DFT results

Calculations on the (1 0 0) facet of KSc3O5 (space group C2/m, no. 12) with r2SCAN+rVV10 yield an E_surf of 0.77 J/m². With r2SCAN, we obtain for the (3 2 1) facet of YNi7O12 (space group Im-3, no. 204) (remark: perhaps lowered by a distortion) an E_surf of 1.57 J/m². Calculations on the (1 1 -1) facet of Te7O6F30 (space group P-1, no. 2) with r2SCAN+rVV10 yield an E_surf of 0.15 J/m². Calculations on the (100) surface of GaCrO3 (space group C2/m) with r2SCAN yield an E_surf of 0.98 J/m². With r2SCAN, we obtain for the (01-18) facet of Sc2Hf3B2C4 (space group R-3m, no. 166) an E_surf of 2.04 J/m². Calculations on the (1 1 0) facet of CuSn2As3 (space group Cc, no. 9) with r2SCAN+rVV10 yield an E_surf of 0.78 J/m². With r2SCAN, we obtain for the (3 0 1) facet of KLi2VS4 (space group I-42m, no. 121) an E_surf of 0.29 J/m². With r2SCAN, we obtain for the (102) surface of ZnGeN2 (space group I-42d) an E_surf of 2.03 J/m². Calculations on the (01-12) surface of Zn8Be24PdTe31 (space group R3m) with r2SCAN yield an E_surf of 0.37 J/m². Calculations on the (1 1 0) facet of Th3Pt3Sb4 (space group I-43d, no. 220) with r2SCAN yield an E_surf of 1.28 J/m². With r2SCAN, we obtain for the (0001) facet of PdPtCu (space group P3m1, no. 156) an E_surf of 1.26 J/m². Calculations on the (10-11) facet of Zr3Os3SiP2 (space group P-62m, no. 189) with PBEsol yield an E_surf of 2.42 J/m².